Computed values

ZrNbRu (space group I4mm) by HISS => lowest optical phonon at the zone centre (negative if imaginary) 170.1 cm⁻¹